First-principles data

Within DFT (PBEsol), MgAuF₄ [P2₁/c] (remark: without LO-TO splitting) is found to have a highest-frequency Γ mode without LO–TO splitting of 483 cm⁻¹.
As₅P₃ [P3m1] (+3% uniaxial strain along [11-20]) was studied in r2SCAN+D3(BJ) (remark: without LO-TO splitting), where its highest-frequency Γ mode without LO–TO splitting equals 396 cm⁻¹.
D022 TaPd₃ (-1.5% biaxial strain in the (001) plane) was studied in HSE06 hybrid DFT (remark: without LO-TO splitting), where its highest-frequency Γ mode without LO–TO splitting equals 235 cm⁻¹.
Within DFT (PBEsol), In₂Te [C2/m] (remark: without LO-TO splitting) is found to have a highest-frequency Γ mode without LO–TO splitting of 112 cm⁻¹.
W₈Hg [I4/mmm] (on the lattice of Ta8Hg) was studied in PET-MAD-S 1.6 (machine-learned potential) (remark: without LO-TO splitting), where its highest-frequency Γ mode without LO–TO splitting equals 207 cm⁻¹.
Within HSE06 hybrid DFT, BaRh₂Sn [R3̄m] (-0.75% uniaxial strain along [0001]) (remark: without LO-TO splitting) is found to have a highest-frequency Γ mode without LO–TO splitting of 206 cm⁻¹.
HfZnBi [I4/mmm] was studied in DFT (PBEsol) (remark: without LO-TO splitting), where its highest-frequency Γ mode without LO–TO splitting equals 174 cm⁻¹.
B₃AlP₃As [Amm2] (at 3 GPa) was studied in HSE06 hybrid DFT (remark: without LO-TO splitting), where its highest-frequency Γ mode without LO–TO splitting equals 739 cm⁻¹.
Within optB88-vdW, L12 Pt₃Pb (remark: without LO-TO splitting) is found to have a highest-frequency Γ mode without LO–TO splitting of 144 cm⁻¹.
Within DFT (PBEsol), CsRb₂InBr₃Cl [Pm] (-0.8% biaxial strain in the (001) plane) (remark: without LO-TO splitting) is found to have a highest-frequency Γ mode without LO–TO splitting of 136 cm⁻¹.
Mg₂Zn₃Al [R3̄m] was studied in PET-MAD-S 1.6 (machine-learned potential) (remark: without LO-TO splitting), where its highest-frequency Γ mode without LO–TO splitting equals 359 cm⁻¹.
Within HSE06 hybrid DFT, Ir₂ZnGa [P4/mmm] (remark: without LO-TO splitting) is found to have a highest-frequency Γ mode without LO–TO splitting of 254 cm⁻¹.
Within r2SCAN meta-GGA, CuGePSe [R3m] (remark: without LO-TO splitting) is found to have a highest-frequency Γ mode without LO–TO splitting of 382 cm⁻¹.
TiRuNiAl [P4mm] was studied in DFT (PBEsol) (remark: without LO-TO splitting), where its highest-frequency Γ mode without LO–TO splitting equals 411 cm⁻¹.
Within r2SCAN meta-GGA, antiperovskite Sr₃SnO [Pm3̄m] (+0.8% uniaxial strain along [001]) (remark: without LO-TO splitting) is found to have a highest-frequency Γ mode without LO–TO splitting of 254 cm⁻¹.
Within HSE06 hybrid DFT, L12 TiRh₃ (+3% uniaxial strain along [111]) (remark: without LO-TO splitting) is found to have a highest-frequency Γ mode without LO–TO splitting of 247 cm⁻¹.
Within r2SCAN meta-GGA, CaAg₄P₂ [Cmmm] (+1.6% biaxial strain in the (001) plane) (remark: without LO-TO splitting) is found to have a highest-frequency Γ mode without LO–TO splitting of 384 cm⁻¹.
Within GFN1-xTB (tight binding), InAl4P3As2 [R3m] (remark: without LO-TO splitting) is found to have a highest-frequency Γ mode without LO–TO splitting of 435 cm⁻¹.
Within HSE06 hybrid DFT, Nb₃Rh [Pm3̄n] (-1% biaxial strain in the (111) plane) (remark: without LO-TO splitting) is found to have a highest-frequency Γ mode without LO–TO splitting of 332 cm⁻¹.
Rb₄ZnP₂ [R3̄m] was studied in MACE-MPA-0 (machine-learned potential) (remark: without LO-TO splitting), where its highest-frequency Γ mode without LO–TO splitting equals 412 cm⁻¹.
CoPdZn₁₀ [C2/m] was studied in r2SCAN meta-GGA (remark: without LO-TO splitting), where its highest-frequency Γ mode without LO–TO splitting equals 230 cm⁻¹.
Within HISS, BaSr3O4 [Pm-3m] (remark: without LO-TO splitting) is found to have a highest-frequency Γ mode without LO–TO splitting of 318 cm⁻¹.
Within DFT (PBEsol), HfRh2Ni [P4/mmm] (remark: without LO-TO splitting) is found to have a highest-frequency Γ mode without LO–TO splitting of 228 cm⁻¹.
chalcopyrite AgFeSe2 [I-42d] was studied in HISS (remark: without LO-TO splitting), where its highest-frequency Γ mode without LO–TO splitting equals 261 cm⁻¹.
Within HSE06 hybrid DFT, InHHfF₆ [P1] (remark: without LO-TO splitting) is found to have a highest-frequency Γ mode without LO–TO splitting of 1700 cm⁻¹.
MgHf2Zn [P4mm] was studied in MACE-MPA-0 (machine-learned potential) (remark: without LO-TO splitting), where its highest-frequency Γ mode without LO–TO splitting equals 201 cm⁻¹.
GeSi₁₀C [P3m1] (-1% biaxial strain in the (0001) plane) was studied in SOGGA (remark: without LO-TO splitting), where its highest-frequency Γ mode without LO–TO splitting equals 719 cm⁻¹.
Within SevenNet-0 (machine-learned potential), L12 VPd₃ (+2.4% biaxial strain in the (111) plane) (remark: not the ground state; without LO-TO splitting) is found to have a highest-frequency Γ mode without LO–TO splitting of 178 cm⁻¹.
Within DFT (PBEsol), Lu₂PdAg [P4/mmm] (remark: without LO-TO splitting) is found to have a highest-frequency Γ mode without LO–TO splitting of 128 cm⁻¹.
Within DFT (PBEsol), Au4In7Cu [P-43m] (remark: without LO-TO splitting) is found to have a highest-frequency Γ mode without LO–TO splitting of 163 cm⁻¹.
TaMoIr₂ [Pmmm] was studied in DFT (PBEsol) (remark: without LO-TO splitting), where its highest-frequency Γ mode without LO–TO splitting equals 231 cm⁻¹.
Within DFT (PBEsol), AgNO₃ (silver(I) nitrate) [R3c] (remark: without LO-TO splitting) is found to have a highest-frequency Γ mode without LO–TO splitting of 1289 cm⁻¹.